First-principles data

Cs4Y3NpSe8 [R-3m] by r2SCAN+rVV10 -> electron density of states mass 0.55 m_e, effective density of conduction states at 300 K 1e+19 per cm³, distance to the next conduction band of its spin 0.01 eV, distance to the conduction bottom of the other spin 0.10 eV, hole mass 2.3 m_e, hole density of states mass 1.5 m_e